Computed values

Calculations on NiMgGe(101) (Pnma) with r2SCAN meta-GGA (remark: on (101), C next to Mg, H to Ni) yield a dissociative chemisorption energy of CH4 with fragments on neighbouring sites at the r²SCAN level of 0.35 eV.
With r2SCAN meta-GGA, we obtain for Zn2Yb(011) (Imma) (remark: on (011), next to Yb and Zn) a dissociative chemisorption energy of CH4 with fragments on neighbouring sites at the r²SCAN level of 0.45 eV.